{"compound": "NbMo3", "space_group": "Cmmm, orthorhombic", "system": "under uniaxial strain of +1% in the [010] direction", "method": "PET-OMat-S (machine-learned potential)", "energy relative to the unstrained cell [meV/atom]": 1.122, "uniaxial stress, positive in tension [GPa]": 2.193}
{"compound": "ordered Mg0.2Cd0.8O", "space_group": "P63mc, hexagonal", "system": "shear strain of +1.2% between the [11-20] and [0001] directions", "method": "PBEsol", "energy relative to the unstrained cell [meV/atom]": 0.124, "shear stress [GPa]": 0.212}
{"compound": "CoPdPt2Ge2Si2", "space_group": "I4mm, tetragonal", "system": "(001)-plane biaxial strain: +1.5%, cell clamped out of plane", "method": "PET-OMAD-S (machine-learned potential)", "energy relative to the unstrained cell [meV/atom]": 6.703, "mean in-plane stress, positive in tension [GPa]": 4.853}
{"compound": "GaAlNP", "space_group": "Pm, monoclinic", "system": "shear strain of +2.25% between the [010] and [100] directions", "method": "PET-OMat-S (machine-learned potential)", "energy relative to the unstrained cell [meV/atom]": 1.372, "shear stress [GPa]": 1.191}
{"compound": "LaB2", "space_group": "P6/mmm", "system": "+1.5% biaxial strain in the (11-20) plane", "method": "PBE", "remark": "doubtful", "energy relative to the unstrained cell [meV/atom]": 2.724}
{"compound": "In6Se5S", "system": "sheet, +2.4% in-plane biaxial strain", "method": "PBEsol", "energy relative to the unstrained cell [meV/atom]": 8.300, "mean in-plane stress, positive in tension [N/m]": 1.561}
{"compound": "Mn2O3", "space_group": "Ia-3", "system": "+1.5% uniaxial strain along [001]", "method": "MACE-MPA-0 (machine-learned potential)", "energy relative to the unstrained cell [meV/atom]": 0.786, "uniaxial stress, positive in tension [GPa]": 1.733}
{"compound": "ordered In0.5Al0.5N", "space_group": "P3m1, trigonal", "system": "under uniaxial strain of -1% in the [0001] direction", "method": "SevenNet-l3i5 (machine-learned potential)", "energy relative to the unstrained cell [meV/atom]": 1.018, "uniaxial stress, positive in tension [GPa]": -2.441}
{"compound": "La2YLuO6", "space_group": "Pm, monoclinic", "system": "under uniaxial strain of +3% in the [100] direction", "method": "MACE-MPA-0 (machine-learned potential)", "energy relative to the unstrained cell [meV/atom]": 4.113, "uniaxial stress, positive in tension [GPa]": 3.002}
{"compound": "BaTiO2S", "space_group": "Pm, monoclinic", "system": "under uniaxial strain of -1.6% in the [010] direction", "method": "SevenNet-0 (machine-learned potential)", "energy relative to the unstrained cell [meV/atom]": 1.254, "uniaxial stress, positive in tension [GPa]": -1.381}
{"compound": "ordered AlAs0.5P0.5", "space_group": "P-4m2, tetragonal", "system": "-1.5% strain along the [110] axis, no transverse cell relaxation", "method": "PBE", "energy relative to the unstrained cell [meV/atom]": 1.869, "uniaxial stress, positive in tension [GPa]": -1.744}
{"compound": "Ba4HfZrTi2O12", "space_group": "Amm2, orthorhombic", "system": "(100) biaxial strain, ε = +1%", "method": "PET-OMat-S (machine-learned potential)", "energy relative to the unstrained cell [meV/atom]": 2.229, "mean in-plane stress, positive in tension [GPa]": 2.400}
{"compound": "ZrMo2N3", "space_group": "P6322", "system": "+2.4% biaxial strain in the (11-20) plane", "method": "LDA", "remark": "doubtful", "energy relative to the unstrained cell [meV/atom]": 21.02}
{"compound": "ordered Hf0.25Zr0.75O2", "space_group": "P-4m2, tetragonal", "system": "(001) biaxial strain, ε = +0.75%", "method": "PBEsol", "energy relative to the unstrained cell [meV/atom]": 2.082, "mean in-plane stress, positive in tension [GPa]": 4.243}
{"compound": "NiZnSn2", "space_group": "P-3m1, trigonal", "system": "(0001) biaxial strain, ε = -3%", "method": "PBE", "remark": "doubtful", "energy relative to the unstrained cell [meV/atom]": 17.89}
{"compound": "Fe3Co2Ni", "space_group": "P-3m1, trigonal", "system": "(0001)-plane biaxial strain: +2.25%, cell clamped out of plane", "method": "PET-OMat-S (machine-learned potential)", "energy relative to the unstrained cell [meV/atom]": 14.77, "mean in-plane stress, positive in tension [GPa]": 8.780}
{"compound": "HfZrTiGeO8", "space_group": "I-4, tetragonal", "system": "(001) biaxial strain, ε = +3%", "method": "PBE", "energy relative to the unstrained cell [meV/atom]": 24.84, "mean in-plane stress, positive in tension [GPa]": 12.02}
{"compound": "ordered Zr0.125Ti0.875N", "space_group": "P2/m, monoclinic", "system": "under uniaxial strain of +1.2% in the [001] direction", "method": "GFN1-xTB (tight binding)", "energy relative to the unstrained cell [meV/atom]": 1.456, "uniaxial stress, positive in tension [GPa]": 3.444}
{"compound": "ZrTaW2Si8", "space_group": "C222", "system": "-3% uniaxial strain along [100]", "method": "PBE", "remark": "doubtful: it includes the strain energy of another functional's geometry", "energy relative to the unstrained cell [meV/atom]": 15.44}
{"compound": "HfPtS4", "space_group": "P2/m, monoclinic", "system": "(100) biaxial strain, ε = +1%", "method": "PET-MAD-S 1.6+D3(BJ) (machine-learned potential)", "energy relative to the unstrained cell [meV/atom]": 1.698, "mean in-plane stress, positive in tension [GPa]": 1.312}
{"compound": "In6As5N", "space_group": "P31m, trigonal", "system": "(0001)-plane biaxial strain: +2.4%, cell clamped out of plane", "method": "GFN1-xTB (tight binding)", "energy relative to the unstrained cell [meV/atom]": 10.52, "mean in-plane stress, positive in tension [GPa]": 2.623}
{"compound": "Li2F", "space_group": "P-3m1", "system": "-1.6% uniaxial strain along [11-20]", "method": "PBE", "energy relative to the unstrained cell [meV/atom]": 0.654, "uniaxial stress, positive in tension [GPa]": -1.119}
{"compound": "GaBP2", "space_group": "P3m1, trigonal", "system": "(0001) biaxial strain, ε = +1%", "method": "SevenNet-0 (machine-learned potential)", "energy relative to the unstrained cell [meV/atom]": 1.714, "mean in-plane stress, positive in tension [GPa]": 1.753}
{"compound": "SnPtS4", "space_group": "P2/m", "system": "+1% biaxial strain in the (100) plane, other dimensions held", "method": "PBE+D3(BJ)", "energy relative to the unstrained cell [meV/atom]": 2.569, "mean in-plane stress, positive in tension [GPa]": 2.008}